We ran hybrid DFT (HSE06) on a Si dangling bond (backed by three N) with added H near the interface of SiO2 on Si3N4 (d_int = 6.8 Å (in a-Si3N4, from interface #1)) (remark: one site in one model) and found that its net spin moment (charge state 0) is 0.00 μB.

We ran hybrid DFT (HSE06) on S on Se's site in free-standing monolayer InSe (remark: such sites, shapes and spins missed their lab check) and found that its net spin moment (charge +2) is 0.0 μB, its distance from the S atom to its nearest neighbour, In (charge +2) is 2.43 Å, its Bader charge of the S atom (charge +2) is -1.01 e, its net spin moment (charge +1) is 1 μB, its distance from the S atom to its nearest neighbour, In (charge +1) is 2.49 Å and its Bader charge of the S atom (charge +1) is -0.90 e.

We ran hybrid DFT (HSE06) on substitutional defect In_Sn in an unsupported 1T-SnS2 sheet one monolayer thick (remark: such sites, shapes and spins missed their lab check) and found that its net spin moment (charge 0) is 1 μB, its distance from the In atom to its nearest neighbour, S (charge 0) is 2.61 Å, its Bader charge of the In atom (charge 0) is 1.40 e, its net spin moment (charge -1) is 0.0 μB, its distance from the In atom to its nearest neighbour, S (charge -1) is 2.63 Å and its Bader charge of the In atom (charge -1) is 1.45 e.

When an O vacancy near the interface between monoclinic HfO2(001) and amorphous SiO2, HfO2 on top (distance to interface 1 = 2.0 Å, in a-SiO2, Si coordination number 2) is calculated with hybrid DFT (HSE06) (remark: one site in one model), the net spin moment (charge state 0) is 0.00 μB and the shortest distance across the vacancy, Si-Si (charge state 0) is 2.36 Å.

When a threefold-coordinated Ge with two Si and one Ge neighbours and an unpaired dangling bond, near SiO2 on relaxed Si0.75Ge0.25(001) (0.9 Å from interface 1 on the Si0.75Ge0.25 side) is calculated with hybrid DFT (HSE06) (remark: one site in one model), the net spin moment (charge state +1) is 0.00 μB, the length of the Ge atom's shortest bond, to Si (charge state +1) is 2.394 Å and the intrinsic atomic orbital (IAO) charge of the Ge atom (charge state +1) is 0.19 e.

We ran hybrid DFT (HSE06) on substitutional defect C_S in an unsupported 1T-HfS2 sheet one monolayer thick (remark: the same atoms are lower as another defect; such sites, shapes and spins missed their lab check) and found that its net spin moment (charge -2) is 0.0 μB, its distance from the C atom to its nearest neighbour, Hf (charge -2) is 2.06 Å and its Bader charge of the C atom (charge -2) is -1.74 e.

When an N dangling bond (backed by three Ga) with S in place of the N near the interface of Al2SiO5 on GaN(0001) (1.2 Å into the GaN from interface 2, the N face, (000-1), of GaN against Al2SiO5) is calculated with hybrid DFT (HSE06) (remark: one site in one model), the net spin moment (charge state +2) is 0.00 μB, the length of the S atom's shortest bond, to Ga (charge state +2) is 2.201 Å and the intrinsic atomic orbital (IAO) charge of the S atom (charge state +2) is -0.14 e.

When an As DB (backed by 2 Ga + 1 In) near the Al2O3/In0.5Ga0.5As(110) interface (distance into In0.5Ga0.5As from interface 1: 0.6 Å (upper (110) face of In0.5Ga0.5As, Al2O3 overlayer)) is calculated with hybrid DFT (HSE06) (remark: one site in one model; the defect moves or rebonds away from this site), the net spin moment (charge state -1) is 0.00 μB, the length of the As atom's shortest bond, to Al (charge state -1) is 2.433 Å and the intrinsic atomic orbital (IAO) charge of the As atom (charge state -1) is -0.26 e.